DFT results

According to HSE06, a (100)-oriented surface of As2CuY (space group I4/mmm, tetragonal) (5.8 Å film) (remark: doubtful: it includes the strain energy of another functional's geometry) has a surface energy of 1.4 J/m².
At the r²SCAN level, a (100)-oriented surface of Al3As5BGa (space group Imm2, orthorhombic) (7.7 Å film) (remark: doubtful: it includes the strain energy of another functional's geometry) shows a surface energy of 0.8 J/m².
According to r²SCAN, a (110)-oriented surface of Ca2Mg3Y (space group P4/mmm, tetragonal) (5.4 Å film) has a surface energy of 0.7 J/m².
According to r²SCAN, a (110)-oriented surface of PdPt2 (space group I4/mmm, tetragonal) (9.8 Å film) has a surface energy of 1.9 J/m².
At the MACE-MPA-0 (machine-learned potential) level, a (101)-oriented surface of tetragonal As2BaFe2 (space group I4/mmm, tetragonal) (7.5 Å film) shows a surface energy of 0.9 J/m².
According to BLYP+D3, a (11-20)-oriented surface of RbSTl (space group P3m1, trigonal) (4.3 Å film) (remark: doubtful: it includes the strain energy of another functional's geometry) has a surface energy of 0.4 J/m².
At the HISS level, a (10-10)-oriented surface of AgGa2Pd2Sc (space group P-3m1, trigonal) (7.6 Å film) (remark: doubtful: it includes the strain energy of another functional's geometry) shows a surface energy of 1.4 J/m².
At the r2SCAN+rVV10 level, a (010)-oriented surface of O6PbSnSr2 (space group P21/c, monoclinic) (11.8 Å film) shows a surface energy of 1.4 J/m².
According to PET-OMat-S (machine-learned potential), a (001)-oriented surface of HgSiTe4Tl2 (space group I-42m, tetragonal) (17.5 Å film) has a surface energy of 0.4 J/m².
According to r²SCAN, a (110)-oriented surface of AgAuCaIn (space group F-43m, cubic) (4.9 Å film) has a surface energy of 0.7 J/m².
At the r²SCAN level, a (110)-oriented surface of MnNb2Pd (space group P4/mmm, tetragonal) (8.1 Å film) shows a surface energy of 2.2 J/m².
According to r²SCAN, a (100)-oriented surface of In3Ir (space group Pnma, orthorhombic) (7.5 Å film) has a surface energy of 1.0 J/m².